When the reactant complex of the gas-phase protolysis TaH2Cp2F + HF → TaHCp2F2 + H2 (multiplicity: singlet) is calculated with ωB97X-D3(BJ), the interatomic distance R(Ta-H) for the bond cleaved during the reaction is 1.76 Å, the Ta–H Mayer BO (bond cleaved in the reaction) is 0.92, the interatomic distance R(H-F) for the bond cleaved during the reaction is 0.96 Å, the H–F Mayer BO (bond cleaved in the reaction) is 0.86, the Ta-F internuclear distance for the bond formed in going from reactants to products is 3.86 Å and the Ta–F Mayer BO (bond made in the reaction) is 0.04.